Simulation summary

formula & case & theory & remark & result \\
\hline
amorphous HfO2 with 6.7 OH per nm² & (cyclopentadienyl)tris(dimethylamido)hafnium adsorbed on a full inhibitor layer of butyltrihydroxysilane (bound by Si(nBu)(OH)3 + OH* → SiC4H11O3* + H2O; 4.2 per nm²), less one molecule per cell,, 1.19 nm² cell & transition-state theory on ωB97M-V//r2SCAN+rVV10 & not checked against measurements; one patch of a glass that a learned potential made; the reference layer relaxed to a lower form; with estimated vibrations & molecular desorption activation energy from the local Arrhenius slope at 250 °C 0.97 eV; log10 k$_{des}$ (k$_{des}$ in s⁻¹) for desorption of the intact molecule at 150 °C 7.5; log10 k$_{des}$ (k$_{des}$ in s⁻¹) for desorption of the intact molecule at 250 °C 9.7; log10 k$_{des}$ (k$_{des}$ in s⁻¹) for desorption of the intact molecule at 350 °C 11.2 \\
amorphous Si3N4 with 4.3 NH2 and 4.3 NH per nm² & tetrakis(ethylmethylamido)hafnium adsorbed on a full inhibitor layer of butanal (bound by butanal → C4H8O*; 0.9 per nm²), 1.16 nm² cell & transition-state theory on rev-vdW-DF2//r2SCAN+rVV10 & not checked against measurements; crowded by its periodic images; one patch of a glass that a learned potential made; the slab has a lower form; with estimated vibrations & molecular desorption activation energy from the local Arrhenius slope at 250 °C 1.07 eV; log10 k$_{des}$ (k$_{des}$ in s⁻¹) for desorption of the intact molecule at 150 °C 7.7; log10 k$_{des}$ (k$_{des}$ in s⁻¹) for desorption of the intact molecule at 250 °C 10.1; log10 k$_{des}$ (k$_{des}$ in s⁻¹) for desorption of the intact molecule at 350 °C 11.8 \\
Ru(0001) (clean surface) & methoxo(methyl)bis(methylcyclopentadienyl)hafnium adsorbed on a full inhibitor layer of pyridine (bound by pyridine → pyridine*; 2.5 per nm²), 1.57 nm² cell & transition-state theory on r2SCAN+rVV10 & not checked against measurements; with estimated vibrations & molecular desorption activation energy from the local Arrhenius slope at 250 °C 0.80 eV; lg(A/s⁻¹) for desorption of the undissociated molecule, T = 250 °C 18.8; log10 k$_{des}$ (k$_{des}$ in s⁻¹) for desorption of the intact molecule at 150 °C 9.2; log10 k$_{des}$ (k$_{des}$ in s⁻¹) for desorption of the intact molecule at 250 °C 11.0; log10 k$_{des}$ (k$_{des}$ in s⁻¹) for desorption of the intact molecule at 350 °C 12.2 \\
bare W(110) & MoCl5 adsorbed on a full inhibitor layer of butyl(dimethylamino)dimethylsilane (bound by SiMe2(nBu)(NMe2) → SiC8H20N* + ½ H2; 2.0 per nm²), less one molecule per cell,, 1.48 nm² cell & transition-state theory on rev-vdW-DF2//r2SCAN+rVV10 & not checked against measurements; its electronic state is in doubt; with estimated vibrations & molecular desorption activation energy from the local Arrhenius slope at 400 °C 6.12 eV; log10 k$_{des}$ (k$_{des}$ in s⁻¹) for desorption of the intact molecule at 250 °C -40.3; log10 k$_{des}$ (k$_{des}$ in s⁻¹) for desorption of the intact molecule at 400 °C -27.1; log10 k$_{des}$ (k$_{des}$ in s⁻¹) for desorption of the intact molecule at 550 °C -18.8 \\
hydroxylated α-cristobalite SiO$_2$(101) (4.9 single silanols/nm²) & HfCl4 adsorbed, 1.63 nm² cell & transition-state theory on ωB97M-V//r2SCAN+rVV10 & not checked against measurements & molecular desorption activation energy from the local Arrhenius slope at 250 °C 1.16 eV; log10 k$_{des}$ (k$_{des}$ in s⁻¹) for desorption of the intact molecule at 150 °C 4.1; log10 k$_{des}$ (k$_{des}$ in s⁻¹) for desorption of the intact molecule at 250 °C 6.8; log10 k$_{des}$ (k$_{des}$ in s⁻¹) for desorption of the intact molecule at 350 °C 8.5; log10 k$_{des}$ (k$_{des}$ in s⁻¹) for desorption of the intact molecule at 450 °C 9.8 \\
amorphous Al$_2$O$_3$ with 7.2 OH/nm² & MoOCl4 adsorbed, 1.11 nm² cell & transition-state theory on optB88-vdW//r2SCAN+rVV10 & not checked against measurements; includes a surface proton's move; one patch of a glass that a learned potential made; the slab has a lower form & molecular desorption activation energy from the local Arrhenius slope at 250 °C 1.40 eV; log10 k$_{des}$ (k$_{des}$ in s⁻¹) for desorption of the intact molecule at 150 °C 1.1; log10 k$_{des}$ (k$_{des}$ in s⁻¹) for desorption of the intact molecule at 250 °C 4.3; log10 k$_{des}$ (k$_{des}$ in s⁻¹) for desorption of the intact molecule at 350 °C 6.4; log10 k$_{des}$ (k$_{des}$ in s⁻¹) for desorption of the intact molecule at 450 °C 8.0 \\
amorphous TiO$_2$ with 4.1 OH/nm² & dicarbonyl(methylcyclopentadienyl)(nitrosyl)molybdenum adsorbed, 1.46 nm² cell & transition-state theory on optB88-vdW//r2SCAN+rVV10 & not checked against measurements; one patch of a glass that a learned potential made & molecular desorption activation energy from the local Arrhenius slope at 250 °C 1.01 eV; log10 k$_{des}$ (k$_{des}$ in s⁻¹) for desorption of the intact molecule at 150 °C 6.2; log10 k$_{des}$ (k$_{des}$ in s⁻¹) for desorption of the intact molecule at 250 °C 8.5; log10 k$_{des}$ (k$_{des}$ in s⁻¹) for desorption of the intact molecule at 350 °C 10.0; log10 k$_{des}$ (k$_{des}$ in s⁻¹) for desorption of the intact molecule at 450 °C 11.1 \\
bare TiN(100) & bis(ethylcyclopentadienyl)ruthenium adsorbed on a full inhibitor layer of 1,2,4-triazole (bound by triazole → C2H2N3* + ½ H2; 5.6 per nm²), less one molecule per cell,, 1.78 nm² cell & transition-state theory on rev-vdW-DF2//r2SCAN+rVV10 & not checked against measurements; with estimated vibrations & molecular desorption activation energy from the local Arrhenius slope at 250 °C 0.75 eV; log10 k$_{des}$ (k$_{des}$ in s⁻¹) for desorption of the intact molecule at 150 °C 9.2; log10 k$_{des}$ (k$_{des}$ in s⁻¹) for desorption of the intact molecule at 250 °C 11.0; log10 k$_{des}$ (k$_{des}$ in s⁻¹) for desorption of the intact molecule at 350 °C 12.1 \\
Mo(110) (clean surface) & Mo(CO)6 adsorbed on a full inhibitor layer of pyrrole (bound by pyrrole → C4H4N* + ½ H2; 4.6 per nm²), 1.54 nm² cell & transition-state theory on optB88-vdW//r2SCAN+rVV10 & not checked against measurements; with estimated vibrations & molecular desorption activation energy from the local Arrhenius slope at 250 °C 0.59 eV; log10 k$_{des}$ (k$_{des}$ in s⁻¹) for desorption of the intact molecule at 150 °C 9.4; log10 k$_{des}$ (k$_{des}$ in s⁻¹) for desorption of the intact molecule at 250 °C 10.8; log10 k$_{des}$ (k$_{des}$ in s⁻¹) for desorption of the intact molecule at 350 °C 11.6 \\
a-MoO$_3$ with 4.1 OH/nm² (Mo native oxide model) & tricarbonyl(cycloheptatriene)molybdenum adsorbed, 1.46 nm² cell & transition-state theory on optB88-vdW//r2SCAN+rVV10 & not checked against measurements; an electron probably moves on adsorption; one patch of a glass that a learned potential made & molecular desorption activation energy from the local Arrhenius slope at 250 °C 1.24 eV; log10 k$_{des}$ (k$_{des}$ in s⁻¹) for desorption of the intact molecule at 150 °C 3.4; log10 k$_{des}$ (k$_{des}$ in s⁻¹) for desorption of the intact molecule at 250 °C 6.3; log10 k$_{des}$ (k$_{des}$ in s⁻¹) for desorption of the intact molecule at 350 °C 8.2; log10 k$_{des}$ (k$_{des}$ in s⁻¹) for desorption of the intact molecule at 450 °C 9.5 \\